At the SCAN level, CaCo3B2 (P6/mmm) (remark: doubtful: it includes the strain energy of another functional's geometry) shows a formation energy of -0.25 eV per atom.
At the DFT-LDA level, Mo3S3Se2Te (P3m1) (remark: doubtful: it includes the strain energy of another functional's geometry) shows a formation energy of -0.79 eV per atom.
According to r²SCAN, CdS (R3m) has a formation energy of -0.83 eV per atom. As measured, CdS (greenockite, P63mc) has a formation enthalpy of -0.839 eV/atom (298.15 K).
At the PBEsol+SOC level, V2AgGa (P4/mmm) (remark: doubtful: it includes the strain energy of another functional's geometry) shows a formation energy of 0.04 eV per atom.
At the PET-MAD-S 1.6 (machine-learned potential) level, Sr2MgBi2 (Cmc21) shows a formation energy of -0.98 eV per atom.
According to GGA-PBEsol, IrCu2Al3 (Cmmm) has a formation energy of -0.47 eV per atom.
At the PET-MAD-S 1.6 (machine-learned potential) level, InGa5PAs5 (P3m1) shows a formation energy of -0.41 eV per atom.
At the r²SCAN level, NiPt2Au9 (C2/m) shows a formation energy of 0.04 eV per atom.